First-principles data

Within hybrid DFT (HSE06), scheelite-type RbOsO4 is found to have a computed E$_g$^dir of 1.94 eV and a computed E$_g$ (with SOC) of 1.79 eV.
Si$_{26}$BC$_{24}$N in Pm, #6 was studied in DFT (r2SCAN), where its volume equals 10 A^3/atom.